Simulation summary

Compound, System, Functional, Remark, "Uptake rate ratio, Ru(0001) versus fluorinated HfO₂ (log10), at 150 °C", "Uptake rate ratio, Ru(0001) versus fluorinated HfO₂ (log10), at 250 °C", "Uptake rate ratio, Ru(0001) versus fluorinated HfO₂ (log10), at 350 °C"
bare ruthenium (Ru(0001)) versus amorphous HfO₂ with F at 6.7 per nm², "initial uptake of tricarbonyl(2,3-dimethylbutadiene)ruthenium with no inhibitor, precursor at 10 Pa", transition-state theory on optB88-vdW//r2SCAN+rVV10 (no better than guessing on published processes), "r2SCAN+rVV10 missed its lab check on sticking probabilities; first steps on ideal surfaces, not a film's selectivity; one patch of a glass that a learned potential made; the slab has a lower form; this approach missed its lab check on selectivity; uptake on Ru(0001) may be too high", 7.2, 6.9, 6.7